Computed values

According to r2SCAN+rVV10, pentakis(dimethylamido)tantalum adsorbed on a full inhibitor layer of aniline (bound by aniline → C6H6N* + ½ H2; 3.9 per nm²) on uncovered cubic TaN(100) in a distorted form (1.54 nm² supercell) (remark: its electronic state is in doubt; the ideal slab's distortion is peculiar to this cell) has a smallest separation between an Ta atom of the molecule and an H atom of an inhibitor of 3.11 angstrom, a h(Ta) of the precursor above the uppermost heavy atom of the unperturbed layer of 3.8 angstrom and a total Bader charge of the adsorbed molecule of 0.01 e.

At the r2SCAN+rVV10 level, (tert-butylimido)tris(dimethylamido)tantalum adsorbed on a full inhibitor layer of butanethiol (bound by BuSH → C4H9S* + ½ H2; 5.7 per nm²) on bare Ru(0001) (1.57 nm² cell) shows a smallest separation between an Ta atom of the molecule and an H atom of an inhibitor of 3.25 angstrom, a h(Ta) of the precursor above the uppermost heavy atom of the unperturbed layer of 3.7 angstrom and a total Bader charge of the adsorbed molecule of 0.02 e.